According to r²SCAN, Cr1 Ru2 Si1 in #225 has an incompressibility of 273 GPa.

At the r2SCAN+U level, MnFe6In4SnO18 in P312 shows an incompressibility of 185 GPa.

According to r²SCAN, Ge1 Re9 in #38 has an incompressibility of 362 GPa.

According to r²SCAN, B2 Ir3 Th1 in #191 has an incompressibility of 269 GPa.

According to PBEsol, In1 Mn2 Mo1 in #225 has an incompressibility of 146 GPa.

According to r²SCAN, Co4 Ni4 Pd1 in #139 has an incompressibility of 211 GPa.

At the r²SCAN level, As1 In1 N4 Zn2 in #82 shows an incompressibility of 162 GPa.

At the r2SCAN+rVV10 level, Bi2Sb2TeSe5 in P21/m shows an incompressibility of 23 GPa.

At the r²SCAN level, Cu1 Mo1 S4 Ti1 in #74 shows an incompressibility of 98 GPa.

At the r²SCAN level, Hf5 Mn1 Sb3 in #193 shows an incompressibility of 124 GPa.

According to r²SCAN, C2 Ge1 Mn2 Ta1 in #194 has an incompressibility of 134 GPa.

According to r²SCAN, YFe5CoNi3Si4 in Ima2 has an incompressibility of 157 GPa.

According to r²SCAN, Ce1 O4 Th1 in #141 has an incompressibility of 194 GPa.

At the r2SCAN+U level, La1 O3 Ti1 in #167 shows an incompressibility of 178 GPa.

At the r²SCAN level, C7 Hf8 N4 Ta4 in #156 shows an incompressibility of 269 GPa.

According to r²SCAN, Co8 Hf5 In5 Rh2 in #87 has an incompressibility of 152 GPa.

At the r²SCAN level, Co2 Cu1 In2 Ni1 Sc2 in #115 shows an incompressibility of 114 GPa.

At the r²SCAN level, Hg1 Li1 Na1 O2 in #129 shows an incompressibility of 42 GPa.

According to r²SCAN, WSiC2 in P63/mmc has an incompressibility of 338 GPa.

At the r²SCAN level, TiNb4Te2S6 in P-1 shows an incompressibility of 77 GPa.

At the PBEsol level, Cu2 Fe2 Mg2 P4 Sr1 in #107 shows an incompressibility of 97 GPa.

According to r²SCAN, GaAlO2 in R-3m has an incompressibility of 177 GPa.

According to r²SCAN, La1 Lu1 Mg2 in #225 has an incompressibility of 39 GPa.

According to r2SCAN+U, Hf1 Mn1 O3 in #161 has an incompressibility of 186 GPa.

At the r²SCAN level, Ag1 Ga1 S2 in #227 shows an incompressibility of 90 GPa. Experiment gives Ag1 Ga1 S2 (chalcopyrite, I-42d) a bulk modulus of 60 GPa.

According to r²SCAN, Ga1 Mg3 N3 in #10 has an incompressibility of 133 GPa.

At the PBEsol level, antifluorite Rh₂P shows an incompressibility of 256 GPa.

At the r²SCAN level, Na1 O15 V6 in #8 shows an incompressibility of 83 GPa.

According to r²SCAN, Mn2 Nb1 in #194 has an incompressibility of 112 GPa.

According to r²SCAN, monoclinic Pb3(PO4)2 in C2/c has an incompressibility of 36 GPa. In the lab, Pb3(PO4)2 (trigonal high-pressure phase, R-3m) shows a bulk modulus of 43.93 GPa (298 K, fit to data at 1.8-6 GPa, extrapolated to zero pressure, compression).

At the r²SCAN level, Ca1 Ge2 Ru2 in #139 shows an incompressibility of 113 GPa.

At the r²SCAN level, Ba1 F11 Fe1 Mn3 in #146 shows an incompressibility of 33 GPa.